Simulation summary

PBEsol ΔSCF on r2SCAN+rVV10 geometries predicts that a surface Ta atom (bonded to H and 10 Ta, and to C of the adsorbate; 0.1 Å above the adsorbate-free surface's top heavy atom; one of 4 alike) beside reacted Pt(MeCp)Me3 (split into C8H13Pt (on Ta) and CH3 (on Ta)) on bare (110)-oriented tantalum surface (coverage 0.81 per nm²) (remark: its lab check passed, but had no case like this; other products may be lower) has a core-level Ta 4f7/2 binding energy (from the Fermi level, calibrated to one measured line) of 21.95 eV and a core-level Ta 4f7/2 binding-energy shift (relative to the substrate's own line) of 0.39 eV.